| Crystal | Symmetry | Case | Functional | Result |
|---|---|---|---|---|
| PdCu₃O₆ | P2/m, monoclinic | (001) facet, slab: large | r²SCAN | adsorption energy of H by r2SCAN -2.14 eV |
| WPr₂C₂ | P4₂/mnm, tetragonal | (001) facet | r²SCAN | adsorption energy of H by r2SCAN -0.90 eV |
| Zr4SiC3 | P63/mmc | (10-10) surface | r²SCAN | adsorption energy of H by r2SCAN -0.77 eV; adsorption energy of Cl by r2SCAN -2.88 eV; adsorption energy of H less that of Cl by r2SCAN 2.12 eV |
| CaCoO3 | Cmcm | (130) surface | r²SCAN | adsorption energy of H by r2SCAN -1.82 eV; adsorption energy of CH3 by r2SCAN -0.42 eV; adsorption energy of H less that of CH3 by r2SCAN -1.40 eV |
| Ni₇Mn₃Ge₂ | I4/mmm, tetragonal | (116) facet | r²SCAN | adsorption energy of H by r2SCAN -0.39 eV; adsorption energy of Cl by r2SCAN -1.74 eV; adsorption energy of H less that of Cl by r2SCAN 1.36 eV |
| Ta₆S | C2/c, monoclinic | (001) facet | r²SCAN | adsorption energy of H by r2SCAN -1.27 eV |
| Ruddlesden-Popper Ru₂Ca₃O₇ | - | (100) facet | r²SCAN | adsorption energy of H by r2SCAN -0.43 eV; adsorption energy of S by r2SCAN -0.01 eV; adsorption energy of H less that of S by r2SCAN -0.42 eV |
| PdNi₂Hf₂ | I4/mmm, tetragonal | slab: large | r²SCAN | adsorption energy of H by r2SCAN -0.90 eV |
| Pt₃Ru₂ | I4/mmm, tetragonal | (001) facet, slab: large | r²SCAN | adsorption energy of H by r2SCAN -0.75 eV; adsorption energy of S by r2SCAN -2.543 eV; adsorption energy of H less that of S by r2SCAN 1.79 eV |
| ZrTi2Ga4 | I4/mmm | (101) surface | r²SCAN | adsorption energy of H by r2SCAN -0.55 eV; adsorption energy of OH by r2SCAN -1.292 eV; adsorption energy of H less that of OH by r2SCAN 0.74 eV |
| Al₃Zr₂Hf₂ | P6/mmm, hexagonal | (101̄2) facet, slab: large | r²SCAN | adsorption energy of H by r2SCAN -1.276 eV |
| CaTiAs2 | R-3m | (01-18) surface, slab: large | r²SCAN | adsorption energy of H by r2SCAN -0.28 eV |
| V₃Se₄ | C2/m, monoclinic | (201̄) facet | r²SCAN | adsorption energy of H by r2SCAN 0.84 eV |
| CoCu₂O₃ | Pmmn, orthorhombic | (021) facet, slab: large | r²SCAN | adsorption energy of H by r2SCAN -0.418 eV |
| Ga₃IrTi₂ | P6₃/mmc, hexagonal | (0001) facet | r²SCAN | adsorption energy of H by r2SCAN -0.53 eV; adsorption energy of OH by r2SCAN -1.535 eV; adsorption energy of H less that of OH by r2SCAN 1.01 eV |
| WC-type ZrTe | - | (101̄0) facet, slab: large | r²SCAN | adsorption energy of H by r2SCAN -1.36 eV |